DD-PBE0 on HSE06 geometries run on zincblende GaAs, complex of a gallium-on-arsenic antisite and a gallium-on-arsenic antisite (Ga_As–Ga_As), charge +1, spin 1/2, about Cs symmetry, nucleus: As with 4 Ga at 2.44 to 2.47 Å, 4.18 Å from the atom with the most spin, mean of 2 alike (remark: the ground state is unsure) finished: eQV_zz/h at the ⁷⁵As nucleus = 15.4 MHz, net spin within the atom's Voronoi cell = 0.048 electrons